DFT results

## SiO2 on Si0.75Ge0.25(001) strained to Si, Si dangling bond (backed by two Si and one Ge, a centre of the Pb family) near the interface, 0.9 Å into the Si0.75Ge0.25 from interface 1, total charge -1, reaction: Si-H → H in one of that atom's back bonds
HSE06 + transition-state theory with a kT/h prefactor results
remark: one path at one site in one model; a carrier stays in the bands, so the reacting atoms have another charge; this method missed its lab check
decadic logarithm of the forward rate constant in 1/s, corrected for zero-point energy, at 125 °C: -9.5
decadic logarithm of the forward rate constant in 1/s, corrected for zero-point energy, at 400 °C: -0.1